Computed values

[r²SCAN+U] CdMnO3 (R-3): valence band effective density of states N_v at 300 K = 4e+20 cm^-3, splitting between the top valence band and the next same-spin band = 0.20 eV, absolute VBM↑–VBM↓ separation = 0.55 eV
[r²SCAN] SrAgGaSn2 (No. 119): per-atom electron population of the occupied Ag(4d) states = 9.8, E_F-referenced center of mass of the occupied Ag 4d partial DOS = -5.26 eV, per-atom electron population of the occupied Ga(4s) states = 1.3, E_F-referenced center of mass of the occupied Ga 4s partial DOS = -6.31 eV, per-atom electron population of the occupied Ga(4p) states = 2.2, E_F-referenced center of mass of the occupied Ga 4p partial DOS = -3.82 eV
[r²SCAN+U shifted to the HSE06 gap] Ca3Mn2W2O12 (No. 1): long-wavelength limit of the optical refractive index n_∞ = 2.19, high-frequency relative permittivity = 4.80, index of refraction at 589 nm = 2.28, long-wavelength birefringence = 0.127, optical birefringence at 589 nm = 0.156, V_d = 16
[r²SCAN] LaPtAl (No. 189): R(450 nm) = 49 %, R(550 nm) = 54 %, R(633 nm) = 50 %, R(650 nm) = 52 %
[HSE06] Cs2NaGdI6 (No. 225): computed VBM–CBM gap = 3.95 eV
[r²SCAN+U] ScTiV2O6 (No. 146): K_0 = 202 GPa
[r²SCAN+rVV10 shifted to the HSE06 gap] In2SeS2 (No. 164): computed absorption threshold measured from the band-gap energy = 0.44 eV, E_onset (direct absorption, α = 10/μm) = 2.85 eV, linear absorption coefficient (direct transitions, 589 nm) = 5.5 per μm, ideal solar cell efficiency for a 0.5 μm thick absorber with direct absorption only = 20.0 %
[r²SCAN+U shifted to the HSE06 gap] KCeMnWO6 (R3m): long-wavelength limit of the optical refractive index n_∞ = 2.13, high-frequency relative permittivity = 4.55, index of refraction at 589 nm = 2.22, long-wavelength birefringence = 0.047, optical birefringence at 589 nm = 0.045, V_d = 15